We ran MACE-MPA-0 (machine-learned potential) on Pb5C4Ge (R3m) (at 1.5 GPa) and found that its volume is 20.6 Å³ per atom.

When cobalt monotelluride (CoTe) (#194) (in the CrTe lattice) is calculated with DFT (PBEsol), the net moment is 0.40 μB per atom.

When TaRuO₄ (#14) is calculated with vdW-DF-cx, the largest spin moment on one atom is 0.627 μB.

When Ni₂Cu₅ (#12) is calculated with DFT (PBEsol), the density of states within about 0.2 eV of the Fermi level is 0.520 states/eV per atom.